{"formula": "rock-salt MgSe", "case": "Pt_Mg center, substitution level 1/16", "xc": "DFT (r2SCAN)", "lattice constant a [Å]": 5.475, "mean distance from the doped site to its 6 nearest neighbours [Å]": 2.693, "change in volume per atom [%]": 0.573}
{"formula": "CaAg3Ga2", "sg": "P6/mmm", "case": "Si_Ga center, substitution level 1/12", "xc": "DFT (r2SCAN)", "lattice constant a [Å]": 5.651, "lattice constant c [Å]": 4.291, "mean distance from the doped site to its 6 nearest neighbours [Å]": 2.651, "change in volume per atom [%]": -0.188}
{"formula": "CsVN2", "sg": "Fd-3m", "case": "Zr_V center, substitution level 1/8", "xc": "DFT (r2SCAN)", "lattice constant a [Å]": 8.441, "mean distance from the doped site to its 4 nearest neighbours [Å]": 2.022, "change in volume per atom [%]": 4.545}
{"formula": "InGa5P3As3", "sg": "Pmm2", "case": "Sn_As center (site 1 of 2), substitution level 1/6", "xc": "DFT (r2SCAN)", "lattice constant a [Å]": 3.963, "lattice constant b [Å]": 12.07, "lattice constant c [Å]": 5.725, "mean distance from the doped site to its 4 nearest neighbours [Å]": 2.591, "change in volume per atom [%]": 2.179}
{"formula": "La4CuZn", "sg": "P4/mmm", "case": "Cd_Cu center, substitution level 1/4", "xc": "DFT (r2SCAN)", "lattice constant a [Å]": 3.829, "lattice constant c [Å]": 12.40, "mean distance from the doped site to its 8 nearest neighbours [Å]": 3.279, "change in volume per atom [%]": 0.863}
{"formula": "Cs2GeF2Cl4", "sg": "I4/mmm", "case": "Al_Ge center, substitution level 1/4", "xc": "DFT (r2SCAN)", "lattice constant a [Å]": 6.921, "lattice constant c [Å]": 10.50, "mean distance from the doped site to its 2 nearest neighbours [Å]": 1.743, "change in volume per atom [%]": -1.755}
{"formula": "Ba2AgB2O6", "sg": "C2/m", "xc": "DFT (r2SCAN)", "lattice constant a [Å]": 10.60, "lattice constant b [Å]": 5.172, "lattice constant c [Å]": 6.364}
{"formula": "PtAg3", "sg": "Pm-3m", "case": "Au substituting for Ag, 1 in 24", "xc": "DFT (r2SCAN)", "lattice constant a [Å]": 4.052, "mean distance from the doped site to its 12 nearest neighbours [Å]": 2.868, "change in volume per atom [%]": 0.064}
{"formula": "Y3Sc2In3N8", "sg": "Cm", "case": "Zr_Sc center (site 2 of 2), substitution level 1/4", "xc": "DFT (r2SCAN)", "lattice constant a [Å]": 21.78, "lattice constant b [Å]": 3.344, "lattice constant c [Å]": 5.773, "mean distance from the doped site to its 6 nearest neighbours [Å]": 2.288, "change in volume per atom [%]": 0.167}
{"formula": "In2Ti2O7", "sg": "C2/m", "case": "P_O center (2-fold site), substitution level 1/21", "xc": "DFT (r2SCAN)", "lattice constant a [Å]": 6.719, "lattice constant b [Å]": 9.062, "lattice constant c [Å]": 5.253, "mean distance from the doped site to its 2 nearest neighbours [Å]": 2.419, "change in volume per atom [%]": 3.029}
{"formula": "CuPtBiS3", "sg": "P212121", "case": "Cd substituting for Cu, 25% Cd", "xc": "DFT (r2SCAN)", "lattice constant a [Å]": 4.946, "lattice constant b [Å]": 7.866, "lattice constant c [Å]": 12.85, "mean distance from the doped site to its 4 nearest neighbours [Å]": 2.513, "change in volume per atom [%]": 2.972}
{"formula": "In5Al3P2As6", "sg": "Cm", "case": "Ge_P center (next to 2 Al and 2 In), substitution level 1/4", "xc": "DFT (r2SCAN)", "lattice constant a [Å]": 27.48, "lattice constant b [Å]": 4.178, "lattice constant c [Å]": 7.205, "mean distance from the doped site to its 4 nearest neighbours [Å]": 2.550, "change in volume per atom [%]": 0.873}